{"formula": "ThHf2N4", "sg": "Pnma", "xc": "HSE06", "theoretical band gap [eV]": 1.07}